Calculated properties

| compound | case | method | remark | net per-cycle Co growth at 100 °C [atoms/nm²] | net per-cycle Si growth at 100 °C [atoms/nm²] |
|---|---|---|---|---|---|
| thermal ALD of CoSi2 on Co/Si-terminated CoSi2(110) from Co(Me-amd)2, then SiH4, then H2 | doses: 10 Pa for 2 s then 100 Pa for 10 s then 100 Pa for 10 s, with 5 s purges, Me-amd: N,N'-dimethylacetamidinate | a mean-field microkinetic model on RPBE//rev-vdW-DF2 (worse than guessing on published processes) | this model missed its lab check; the model has no sink for the precursor's carbon, so any that stays limits growth; no growth of CoSi2; that may be false, as this functional puts deposition too far uphill; not yet steady | 0.00 | 0.0060 |